First-principles data

MoI4* on C2H5-precovered Mo(110), 3.6 C2H5 nm⁻², surface cell area 1.12 nm² by rev-vdW-DF2 (remark: an adsorbed state may be short-lived; it may split as it lands) -> net Bader charge on the adsorbate -1.13 e, work function change on adsorption 1.22 eV, highest harmonic wavenumber of the adsorbate 200 cm-1
adsorbed B atom on B-precovered Ru(0001), precoverage 23.6 × 10¹⁴ cm⁻², surface cell area 1.02 nm² by rev-vdW-DF2 (remark: the surface itself rearranges; the layer has a lower arrangement that the search missed; the search may have missed a lower arrangement of the layer) -> net Bader charge on the adsorbate -0.05 e, work function change on adsorption -0.14 eV, highest harmonic wavenumber of the adsorbate 865 cm-1
Si2Cl6 adsorbed on Si-terminated Mo3Si(110) precovered with 14.8 O per nm², 1.35 nm² cell by rev-vdW-DF2 (remark: the surface itself rearranges; the layer rearranges into a lower form than its reference; the layer has a lower arrangement that the search missed) -> net Bader charge on the adsorbate 0.02 e, work function change on adsorption -0.01 eV, highest harmonic wavenumber of the adsorbate 595 cm-1
CH4 adsorbed on Si(111), with one F on each top Si atom, coverage 0.87 per nm², intact by r2SCAN+rVV10 (remark: an idealized termination) -> net Bader charge on the adsorbate 0.01 e, vacuum level shift on adsorption -0.01 eV
adsorbed Ir(CH2CH)(C2H4)(acac) on the iridium (100) surface, acac: acetylacetonate by rev-vdW-DF2 -> net Bader charge on the adsorbate -0.64 e, work function change on adsorption (one adsorbate per 1.86 nm²) -0.96 eV, highest harmonic wavenumber of the adsorbate 3115 cm-1
Rh(100) with adsorbed cyclo-CCH2CHCHCCHCHCH by rev-vdW-DF2 -> net Bader charge on the adsorbate -0.47 e, work function change on adsorption (one adsorbate per 1.16 nm²) -0.98 eV, highest harmonic wavenumber of the adsorbate 3041 cm-1